revPBE+D3 gives CuAs2O4 in P42/mbc an isotropic shear modulus of 9.57 GPa, an isotropic Young's modulus of 26.3 GPa, an aggregate Poisson's ratio of 0.376, an elastic stiffness constant C11 of 35.0 GPa, an elastic stiffness constant C12 of 32.5 GPa and an elastic stiffness constant C13 of 18.7 GPa.